Simulation summary

monoclinic ZrO2 (space group P21/c), oxygen divacancy (v_O–v_O), charge +1, spin 1/2, on the O site with 4 Zr at a mean 2.21 Å and the O site with 3 Zr at a mean 2.09 Å, about C1 symmetry, nucleus: Zr with 6 O at 2.03 to 2.26 Å, with the most spin / r2SCAN on HSE06 geometries (remark: hardly checked against measurements for such a metal; the orbital term is left out, and may be large; the isotropic part lacks core polarization; in a test radical the isotropic part was over 25% off the all-electron value) / Zr-91 spin-dipolar hyperfine constant A_dip (A∥ = A_iso + 2A_dip): -12.6 MHz